Computed values

Task: estimate the rev-vdW-DF2 result for the reaction 10 Ti(CH3)Cl3(g) + Si2Cl6(g) + 5 H2(g) → TiSi2(s) + 9 TiCl4(g) + 10 CH4(g) (remark: this method missed its lab check, putting depositions too far uphill).
Answer: electronic reaction energy -11.22 eV, reaction free energy with each gas at 1 bar (200 °C) -10.93 eV, reaction free energy with each gas at 1 bar (300 °C) -11.06 eV and reaction free energy with each gas at 1 bar (400 °C) -11.14 eV

Q: What does rev-vdW-DF2 give for the reaction Co(tmeda)Cl2(g) + 2/3 Al(CH3)3(g) → Co(s) + 2/3 AlCl3(g) + CH3N(CH3)CHCHN(CH3)CH3(g) + 2 CH4(g) (tmeda: tetramethylethylenediamine) (remark: this method missed its lab check, putting depositions too far uphill)?
A: The electronic reaction energy is -1.70 eV, the reaction free energy with each gas at 1 bar (200 °C) is -2.99 eV, the reaction free energy with each gas at 1 bar (300 °C) is -3.23 eV and the reaction free energy with each gas at 1 bar (400 °C) is -3.46 eV.

Task: estimate the optB88-vdW//rev-vdW-DF2 result for the reaction 9 ZrSi2(s) + Zr(N(CH3)2)3Cp(g) → 7 ZrSi(s) + 11 SiC(s) + 3 ZrN(s) + 23/2 H2(g) (remark: this method missed its lab check, putting depositions too far uphill).
Answer: electronic reaction energy -9.44 eV, reaction free energy with each gas at 1 bar (200 °C) -16.73 eV, reaction free energy with each gas at 1 bar (300 °C) -17.73 eV and reaction free energy with each gas at 1 bar (400 °C) -18.74 eV

Task: estimate the optB88-vdW//rev-vdW-DF2 result for the reaction Co(CO)3(NO)(g) + 2 SiH4(g) → CoSi2(s) + 3 CO(g) + 3 H2(g) + 1/2 N2(g) + H2O(g) (remark: this method missed its lab check, putting depositions too far uphill).
Answer: electronic reaction energy -1.04 eV, reaction free energy with each gas at 1 bar (200 °C) -3.78 eV, reaction free energy with each gas at 1 bar (300 °C) -4.32 eV and reaction free energy with each gas at 1 bar (400 °C) -4.86 eV

Q: What does optB88-vdW//rev-vdW-DF2 give for the reaction Ni(CH2CHCH2)2(g) + 12 H2O2(g) → Ni(s) + 6 CO2(g) + 5 H2(g) + 12 H2O(g) (remark: this method missed its lab check, putting depositions too far uphill)?
A: The electronic reaction energy is -36.78 eV, the reaction free energy with each gas at 1 bar (200 °C) is -43.75 eV, the reaction free energy with each gas at 1 bar (300 °C) is -44.98 eV and the reaction free energy with each gas at 1 bar (400 °C) is -46.19 eV.

Q: What does rev-vdW-DF2 give for the reaction Sc(Me-amd)3(g) + SiH3N(CH3)2(g) → ScSi(s) + CH3NCH2(g) + 3 C2H4(g) + 6 HCN(g) + 13/2 H2(g) (Me-amd: N,N'-dimethylacetamidinate) (remark: this method missed its lab check, putting depositions too far uphill)?
A: The electronic reaction energy is 15.93 eV, the reaction free energy with each gas at 1 bar (200 °C) is 4.29 eV, the reaction free energy with each gas at 1 bar (300 °C) is 2.25 eV and the reaction free energy with each gas at 1 bar (400 °C) is 0.22 eV.

Q: What does RPBE//rev-vdW-DF2 give for the reaction HfCpCl3(g) → 1/4 HfC(s) + 7/2 C(s) + 3/4 HfCl4(g) + 5/4 CH4(g) (remark: this method missed its lab check, putting depositions too far uphill)?
A: The electronic reaction energy is -1.06 eV, the reaction free energy with each gas at 1 bar (200 °C) is -1.62 eV, the reaction free energy with each gas at 1 bar (300 °C) is -1.72 eV and the reaction free energy with each gas at 1 bar (400 °C) is -1.81 eV.

Q: What does RPBE//rev-vdW-DF2 give for the reaction 2 MoCp2Cl2(g) + 10 N2H4(g) → Mo(s) + MoCl4(g) + 20 HCN(g) + 20 H2(g) (remark: this method missed its lab check, putting depositions too far uphill)?
A: The electronic reaction energy is 18.08 eV, the reaction free energy with each gas at 1 bar (200 °C) is -7.82 eV, the reaction free energy with each gas at 1 bar (300 °C) is -12.01 eV and the reaction free energy with each gas at 1 bar (400 °C) is -16.25 eV.